DFT results

Calculations on a neutral Sn vacancy defect (v<sub>Sn</sub>) (next to 4 Sn) in ordered Ge<sub>0.125</sub>Sn<sub>0.875</sub> (P-43m, cubic) (Sn-rich case, periodic cell with 32 atoms) with DFT (PBE) (remark: doubtful) yield an E<sub>f</sub> of 1.7 eV.
Calculations on a neutral C interstitial in KCuH3 (I4/mcm) (30-atom cell) with hybrid DFT (HSE06) yield a calculated highest occupied to lowest unoccupied eigenvalue gap of 0.723 eV.
Calculations on the Fe<sub>2</sub>AsI (11-20) surface (P-6m2, hexagonal) (t<sub>film</sub> = 5.6 Å) with DFT (PBEsol) yield a surface energy of 0.5 J m-2.
With PET-OMat-S+D3(BJ) (machine-learned potential), we obtain for W on the Mo site (W<sub>Mo</sub>) in molybdenite (MoS<sub>2</sub>) (P6<sub>3</sub>/mmc, hexagonal) (doped at 1 in 8, biaxially strained by +1.5% in the (0001) plane) a ΔE<sub>sub</sub> of 0.2 eV.
Calculations on ordered Rb<sub>0.5</sub>K<sub>0.5</sub>Tl<sub>2</sub>Bi (R-3m, rhombohedral) with PET-OMat-S (machine-learned potential) yield a Hill-averaged shear modulus G<sub>H</sub> of 3.16 GPa, a Hill Young's modulus E<sub>H</sub> of 9.03 GPa, an elastic stiffness c11 of 28.00 GPa, an elastic stiffness c12 of 19.35 GPa, an elastic stiffness c13 of 18.23 GPa and an elastic stiffness c33 of 27.00 GPa.
Calculations on PtPdSi<sub>2</sub> (P2<sub>1</sub>/m, monoclinic) with DFT (PBE) yield a minimum nearest-neighbour distance of 2.445 Å.
With DFT (PBEsol), we obtain for CaPd<sub>2</sub>As<sub>2</sub> (P4/mmm, tetragonal) a near-Fermi-level density of states (DOS, window half-width ≈ 0.4 eV) of 0.435 states/eV per atom.
Calculations on vanadium on the W site (site 2 of 2) in ordered Mg<sub>0.5</sub>Zn<sub>0.5</sub>WO<sub>4</sub> (P2, monoclinic) (site fraction 1/4) with DFT (PBEsol) yield a total spin magnetic moment of the cell of 0.999 μB and a maximum site-projected spin moment of 0.151 μB.